First-principles data

(101) face of α-cristobalite SiO2 bearing 2.4 –OSi(CH3)3 and 2.4 –OH groups per square nanometer, band of the symmetric C-H stretch of CH3 bonded to Si (the higher in wavenumber of 2 such; 2 modes per cell) at the reacting site after the step O-H* + HfCl4 → O-HfCl3* + HCl, cell area 1.6 nm² by rev-vdW-DF2 (remark: not checked against measurements; one of several forms of this termination; the product may have lower forms) -> IR intensity per cell with the field normal to the surface 3.2 km/mol